Within PBEsol ΔSCF on r2SCAN+rVV10 geometries, an I atom (in HfI3; bonded to Hf) of reacted HfI4 (split into HfI3 (on Co and Si) and I (on Co and Si)) on adsorbate-free CoSi2(111) cut to expose an intact Si-Co-Si sandwich layer (coverage 0.91 per nm²) (remark: its lab check passed, but had no case like this; other products may be lower) is found to have an I 3d5/2 binding energy (referenced to the Fermi level, calibrated to one measured line) of 619.01 eV.